First-principles data

WSSe, nanosheet, in-plane εxx = εyy = +2% by GFN1-xTB (tight binding) => strain energy 9.592 meV/atom, average in-plane stress (tensile positive) 2.422 N/m